1. bare, unpassivated (110) RuAl, O atom (bonded to Al and 2 Ru of the surface; one of 3 alike) of reacted O3 (split into 3 × O (on Al and Ru)), surface coverage 1.00 nm⁻²: RPBE ΔSCF on r²SCAN+rVV10 geometries (remark: its lab check passed, but had no case like this; other products may be lower) core-level O 1s binding energy (from the Fermi level, calibrated to one measured line) 529.78 eV
2. aqueous conversion of [Hf(SO3)(OH)2(H2O)3] (pentagonal bipyramidal, singlet, ligand bound by 2 O) to [Hf(SO3)(OH)2(H2O)2] (octahedral, singlet, ligand bound by 2 O), balanced by liquid water; ligand, in any protonation state: sulfite: r²SCAN-D4/SMD//B3LYP-D4 with no outer waters (remark: not checked against measurements) standard Gibbs energy change at 25 °C -2.7 kJ/mol
3. CH3C(O)2CHC(CH2)O(ads) → CH3C(O)2CHC(CH)O(ads) + H(ads) on the Ru(10-11) surface: harmonic transition-state theory on optB88-vdW//rev-vdW-DF2 (remark: the same calculation in rev-vdW-DF2 missed its lab check on barriers) log10 of the forward rate constant in s⁻¹ (200 °C) 4.4, log10 of the forward rate constant in s⁻¹ (300 °C) 6.0, log10 of the forward rate constant in s⁻¹ (400 °C) 7.1, log10 of the backward rate constant in s⁻¹ (300 °C, per site at unit coverages) 6.7
4. bare (110)-oriented molybdenum surface, C atom (bonded to H and 2 C, and to Mo of the surface; one of 2 alike) of intact adsorbed Pt(MeCp)Me3, surface coverage 0.89 nm⁻²: RPBE ΔSCF on r²SCAN+rVV10 geometries (remark: its lab check passed, but had no case like this; partly dissociated, with a bond stretched by over 18%) core-level C 1s binding energy (from the Fermi level, calibrated to one measured line) 283.59 eV
5. freestanding (011)-oriented Hf0.5Zr0.5O2 thin film 8 cation layers thick, cut from the ferroelectric orthorhombic Pca2_1 phase, polar axis c, Hf and Zr in alternate planes, with 1 × (O replaced by N on the positive face and O replaced by F on the negative face) per 37 Å² cell: HSE06 on r²SCAN+rVV10 geometries (remark: not checked against measurements) surface energy (mean of both faces, relative to the crystal and free HF and NH3 and H2O at 0 K) 1.64 J/m2, energy relative to the bulk monoclinic (P21/c) phase and free HF and NH3 and H2O at 0 K 545.1 meV per cation, energy of the crystal that it was cut from relative to the bulk monoclinic (P21/c) phase 66.5 meV per cation, vacuum level at the polarization's positive face minus that at its negative face -0.13 eV
6. Si–Si bond scission by HF2⁻ in water for the silicon model cluster SiH2(OH)–SiH2OH, microsolvated by 3 extra waters, 1 mol/L etchant, associative route, not the most favorable path found: ωB97M-V/SMD//B3LYP-D4 (remark: this method missed its lab check) Gibbs energy barrier at 25 °C (largest rise from the reactants or any minimum reached first) 70.6 kJ/mol
7. Se + Cd system (two neutral atoms in free space), lowest electronic state found, relative to the separated-atom limit: scalar-relativistic LDA (remark: not checked against measurements) interaction energy (2.2 Å apart) -1.606 eV, interaction energy (2.4 Å apart) -1.658 eV
8. aqueous-phase attack of the H2PO4⁻ ion that cleaves the Si–N bond of Si(NH2)2F-NHSiH3 (a cluster representing silicon nitride), 3 additional explicit water molecules, 1 M etchant, associative mechanism: ωB97M-V/C-PCM//B3LYP-D4 (remark: this method missed its lab check; a structure keeps a stray imaginary mode) Gibbs energy of the product complex relative to the separated reactants (25 °C) -48.8 kJ/mol
9. bare anatase TiO2(101), etch step CF4(g) → CF3 (on 1 O) + F (on 1 Ti) (CF4 breaking its C-F bond), 1.16 nm² cell: RPBE//r²SCAN+rVV10 (remark: not checked against measurements) adsorption energy before reaction (negative if bound) 0.18 eV, reaction energy (from the separated reactants to the product) -0.41 eV
10. wurtzite ZnO, Sn-S pair (SnZn–SO), charge +2, C3v symmetry, local vibrational mode: the 2nd highest of 2 found about its light atoms, 2-fold degenerate, in a phonon gap: r²SCAN (remark: its lab check passed, but had no case like this; further local modes may be missing) isotope shift of the harmonic wavenumber (³⁴S in place of ³²S at the defect's S) -7.3 cm-1
11. Co at the coincidence interface of Ru(0001) with two sheets of graphene, most stable site, one solute atom per 0.82 nm², matched at 13:16 surface cells, rotated by 13.9°, graphene strained by -1% and -1%: r²SCAN+rVV10 (remark: an idealized interface, with no sites tried inside the graphene) shortest Co-Ru distance from the solute 2.50 Å, shortest Co-C distance from the solute 3.03 Å, Bader charge of the Co solute 0.24 e, Hirshfeld magnetic moment of the Co solute 1.82 μB, Voronoi volume of the Co solute 14.4 Å³
12. the gas-phase reaction Zr(OEt)4 → ZrH(OEt)3 + MeCHO: ωB97M-V//PBE0-D3(BJ) (remark: not checked against measurements) reaction enthalpy at 298 K 225.9 kJ/mol, Gibbs energy of reaction at 298 K and 1 bar 171 kJ/mol, Gibbs energy of reaction at 500 K and 1 bar 130 kJ/mol, Gibbs energy of reaction at 700 K and 1 bar 89 kJ/mol
13. the gas-phase dissociation SiH3(Me-amd) → SiH2(Me-amd) + H, Me-amd: N,N'-dimethylacetamidinato: B2GP-PLYP-D3(BJ)//ωB97X-D3(BJ) (remark: not checked against measurements) bond dissociation energy at 0 K 3.80 eV
14. hydroxylated m-ZrO2(-111), bridging OH coverage 4.5 nm⁻², reaction SiMe2(NMe2)2 → SiMe2(NMe2)* + NMe2* (SiMe2(NMe2)2 = bis(dimethylamino)dimethylsilane), in-plane cell area 1.33 nm²: ωB97M-V//r²SCAN+rVV10 (remark: r2SCAN+rVV10 missed its lab check on barriers; a lower path may exist; includes a rearrangement of the surface) activation barrier (from the adsorbed state) 1.80 eV
15. the gas-phase ligand exchange Ni(tmeda)Cl2 + SiH2Cl2 → NiH(tmeda)Cl + SiHCl3, tmeda: tetramethylethylenediamine: ωB97M-V//ωB97X-D3(BJ) (remark: not checked against measurements; the saddle lies below the separated products) activation enthalpy at 298 K (from separated reactants, triplet path) 36.5 kJ/mol
16. HfSiO4 [I41/amd, tetragonal], oxygen divacancy (VO–VO), lowest-energy structure taken separately for each charge: DD-r²SCAN (remark: the supercell may bias an open shell's anisotropy; not checked against measurements) slope of the formation energy with tensile biaxial strain in the (001) plane (charge +1, Fermi level at the valence band top) -10 meV/%, slope of the formation energy with tensile strain under uniaxial stress along [100] (charge +1, Fermi level at the valence band top, minimum over orientations) -36 meV/%, slope of the formation energy with tensile strain under uniaxial stress along [100] (charge +1, Fermi level at the valence band top, maximum over orientations) 27 meV/%
17. monoclinic P21/c HfO2 with 6.25% cation-site Lu doping and 1.56% of O sites vacant for charge compensation, polar-phase (001) in-plane lattice, ε_∥ = 0%, this phase in its lowest-energy epitaxial orientation, single quasirandom Hf30Lu2O63 supercell: LDA (remark: not checked against measurements) mean static permittivity (at fixed strain) 17.1, static permittivity normal to the film (at fixed strain, with its long axis along the film's normal and its twofold axis in the film's plane) 14.5, mean optical permittivity 4.94, lowest principal static permittivity (at fixed strain) 14.2, middle principal static permittivity (at fixed strain) 18.2, highest principal static permittivity (at fixed strain) 18.9
18. bare Cu(111) versus amorphous Ta2O5 with 4.7 OH per nm², initial uptake of HfI4 with no inhibitor, precursor at 10 Pa: transition-state theory on rev-vdW-DF2//r²SCAN+rVV10 (no better than guessing on published processes) (remark: this method missed its lab check on sticking probabilities; first steps on ideal surfaces, not a film's selectivity; one patch of a glass that a learned potential made; the slab has a lower form; this approach missed its lab check on selectivity; uptake on Cu(111) may be too high; uptake on Ta2O5 may be too high) log10 of the uptake rate on Cu(111) over that on Ta2O5 (150 °C) 0.0, log10 of the uptake rate on Cu(111) over that on Ta2O5 (250 °C) 0.0, log10 of the uptake rate on Cu(111) over that on Ta2O5 (350 °C) -0.9
19. amorphous phase of InGaZnO4 (270 K/ps quench), Ga atom (neighbours O at 1.78, 1.89, 2.00 and 2.02 Å; nearest metal Ga at 2.83 Å; 1.67 Å from the defect) at an O vacancy (charge +1; the missing O was bonded to 1 In and 2 Ga; nearest metals Ga at 1.5 Å, Ga at 1.7 Å, In at 2.4 Å, In at 3.4 Å and In at 3.7 Å): HSE06 on r²SCAN geometries (remark: not checked against measurements; a learned potential made the glass; this method's Ga and In couplings were 30 to 70% too small in two measured radicals; the isotropic part lacks core polarization; this form is never the stable one in HSE06) isotropic ⁶⁹Ga hyperfine coupling 749 MHz, principal ⁶⁹Ga hyperfine value (smallest in size) 708 MHz, principal ⁶⁹Ga hyperfine value (middle in size) 710 MHz, principal ⁶⁹Ga hyperfine value (largest in size) 828 MHz
20. Na + Zn system (two neutral atoms in free space), lowest electronic state found, relative to the separated-atom limit: scalar-relativistic ωB97M-V (remark: not checked against measurements) interaction energy (1.6 Å apart) 5.997 eV, interaction energy (1.8 Å apart) 3.332 eV, interaction energy (2 Å apart) 1.826 eV, interaction energy (2.2 Å apart) 0.953 eV, interaction energy (2.4 Å apart) 0.455 eV, interaction energy (2.6 Å apart) 0.182 eV
21. gas-phase dissociative electron attachment e⁻ + BCl2(NMe2) → BCl2 + NMe2⁻: B2GP-PLYP-D3(BJ)//ωB97X-D3(BJ) (remark: not checked against measurements) thermochemical threshold energy at 0 K 4.88 eV
22. Ge [Fd-3m, cubic], glide on (111) with slip vector 1/2[1-10], glide-set slip: PBEsol on r²SCAN geometries (remark: not checked against measurements) unstable stacking fault energy (relaxed only along the normal) 3281 mJ/m²
23. interstitial Cu in amorphous Ge2As3Se5, net charge 0, mean of the cells: r²SCAN (remark: not checked against measurements; a learned potential made the glass; charge or spin leaves the guest in some cells; the guest binds to a flaw of the glass in some cells) barrier to migrate 10 Å from its lowest site 0.89 eV
24. single Cu adatom at a close-packed step on Cu(100) with Ni in every other edge site: RPBE (remark: the same calculation in r2SCAN+rVV10 missed its lab check on metal adatoms; the added element's arrangement is assumed) adsorption energy at the step's foot, from the free atom (negative if bound) -2.896 eV
25. gaseous SeCl(OEt)⁺, doublet, cation of: chloro(ethoxo)selenium: ωB97X-D3(BJ) Hirshfeld charge on the Se atom 0.66 e, Hirshfeld charge on the Cl atom 0.13 e, Hirshfeld charge on the ethoxo ligand 0.21 e, Hirshfeld spin population on the Se atom 0.63, Hirshfeld spin population on the Cl atom 0.12, Hirshfeld spin population on the ethoxo ligand 0.24
26. gas-phase dissociation AsH2(tBu)⁺ → AsH2 + tBu⁺: ωB97M-V//ωB97X-D3(BJ) (remark: not checked against measurements) dissociation energy at 0 K 0.49 eV
27. the reaction Co(tmeda)Cl2* + H* → Co(tmeda)Cl* + HCl* on Al/Co-terminated CoAl(110), tmeda: tetramethylethylenediamine: RPBE//rev-vdW-DF2 (remark: may include the slab's own magnetism; only an estimate, as no saddle converged) activation barrier from the separately adsorbed reactants 1.30 eV
28. Ir [Fm-3m, cubic], freestanding (100) thin film (t = 1.16 nm), slab of 6 atomic layers, ordered O adlayer (6.7 atoms/nm²) on the top surface: r²SCAN height of O above the film's highest atom 1.29 Å, shortest distance from adsorbed O to Ir 1.93 Å
29. 3C-SiC [F-43m], interstitial Au: DD-RSH-CAM (remark: a lower state may be missing; this method missed its lab check) highest stable charge 1 e, lowest stable charge 0.00 e
30. Re_W point defect in suspended monolayer WSi2N4: HSE (remark: depends on the cell's size; such values missed their lab check) transition level above valence band (+1/0) 1.95 eV, transition level below conduction band (+1/0) 0.69 eV, transition level relative to the vacuum level (+1/0) -3.54 eV, transition level above valence band (0/-1) 2.75 eV, transition level below conduction band (0/-1) -0.11 eV, transition level relative to the vacuum level (0/-1) -2.73 eV
31. the gas-phase ion-pair formation e⁻ + IrO2Br2 → IrOBr2⁺ + O⁻ + e⁻: B2GP-PLYP-D3(BJ)//ωB97X-D3(BJ) (remark: not checked against measurements; spin-contaminated) thermochemical threshold energy at 0 K 10.84 eV
32. ordered InAs0.25P0.75 [P-43m, cubic], interstitial Ru (Ru_i), ordered structure, atoms exchanged with the bulk elements: rev-vdW-DF2 with HSE06 band edges (remark: a lower state may be missing; not checked against measurements) formation energy with Fermi level in mid gap 3.15 eV, most stable charge with Fermi level in mid gap 2 e